crystal; symmetry; system; functional; remark; substitutional energy [eV]
Zr2MoB6; P6/mmm; Ti_Zr center, 1 in 12; MACE-MPA-0 (machine-learned potential); -; -0.05
scheelite-type barium molybdate; -; Ni_Mo center, 1 in 4; r2SCAN; -; 10.28
Sc3VO7; C2221; Zr_V center, 1 in 4; PBEsol; -; -0.21
Mg5RhAg; P4/mmm; Ru substituting for Rh, 1 in 4; optB86b-vdW; doubtful: it includes the strain energy of another functional's geometry; 1.36
NiAs-type SnCu; P63/mmc; Sb_Sn center, 1 in 16; r2SCAN; -; 0.08
WMo3Se7Te; P3m1; In_W center, 1 in 4; LDA; doubtful: it includes the strain energy of another functional's geometry; 3.99
La2VIr4Si3; P-4m2; Ge substituting for Si (5-fold site), 1 in 9; OFR2; doubtful: it includes the strain energy of another functional's geometry; 0.59
NbPd5Ag2; I4/mmm; Pt_Pd center (next to 4 Ag, 2 Nb and 6 Pd), 1 in 20; optB88-vdW; doubtful: it includes the strain energy of another functional's geometry; -0.18
NaInSe2; R-3m; Hg_In center, 1 in 7; r2SCAN; -; 2.44
TaV2W3; P4/mmm; Nb_W center (next to 8 V and 6 W), 1 in 12; PET-MAD-S 1.6 (machine-learned potential); -; 0.21
La8Ge5Bi; I-4; Si substituting for Ge (site 1 of 2), 1 in 10; PET-MAD-S 1.6 (machine-learned potential); -; 0.50
TaP; I41md; B substituting for P, 1 in 18; r2SCAN; doubtful; 2.28
SrY3Zn4; P4/mmm; La_Sr center, 1 in 4; BEEF-vdW; doubtful: it includes the strain energy of another functional's geometry; -0.42
YRuGa3; Pm-3m; In_Ga center (10-fold site), 1 in 18; OFR2; doubtful: it includes the strain energy of another functional's geometry; 0.60
La2Au7Al3; P2/m; Ga_Al center (next to 2 Al and 6 Au), 1 in 6; PBEsol; -; 0.25
zirconium monosulfide; P4/nmm; Pd_Zr center, 1 in 16; r2SCAN; doubtful: the cells may differ in a second way, such as a distortion that only some of them made, so their differences needn't come from the stated change; 1.25